| Crystal | Space group | System | Theory | Remark | Total magnetization of the cell [μB] | Maximum spin magnetic moment on a single atom [μB] |
|---|---|---|---|---|---|---|
| ordered Sc₀.₅Al₀.₅N | No. 166 | V_{Sc} (q = 0) defect, 28-atom supercell | DFT-PBEsol | doubtful: the moment doesn't fit the electron count, so bands are partly filled on this k-mesh | 0.640 | 0.062 |
| ordered Sn₀.₂₅Ge₀.₂₅Si₀.₅O₂ | No. 5 | Sb_{Ge} defect, sublattice concentration 1/4 | DFT-PBEsol | - | 1 | 0.192 |